Computed values

LaScNi10 in Pmmm, neutral Ni vacancy (site 5 of 5), 24-atom cell | WC | near-Fermi-level density of states (DOS, window half-width ≈ 0.4 eV) 1.272 states/eV per atom | degree of spin polarisation around EF -26.76 % | net magnetic moment of the simulation cell (spin only) 4.806 μ_B | largest local spin magnetic moment μ_spin 0.370 μ_B
Ir3Fe in Pm-3m, Cu_Fe, on 1 of 8 sublattice sites | TASK | near-Fermi-level density of states (DOS, window half-width ≈ 0.4 eV) 0.859 states/eV per atom | degree of spin polarisation around EF 10.27 % | net magnetic moment of the simulation cell (spin only) 28.33 μ_B | largest local spin magnetic moment μ_spin 3.461 μ_B